DFT results

low-cristobalite SiO$_2$(101) carrying 4.9 single (Q³) SiOH groups per 100 Å², reaction O-SiCl3* + H2O + pyridine → O-SiCl2(OH)* + pyridine·HCl (co-reactant's ligand exchange; following O-H* + SiCl4 → O-SiCl3* + HCl; the grafted Si is bonded to one O of the surface), computational cell spanning 1.63 nm^2 by RPBE//r2SCAN+rVV10 (remark: r2SCAN+rVV10 missed its lab check on barriers; a higher saddle may lie on the way; the saddle covers only a later part of the step; the saddle covers only part of the step) → reverse barrier (from the adsorbed products) 0.78 eV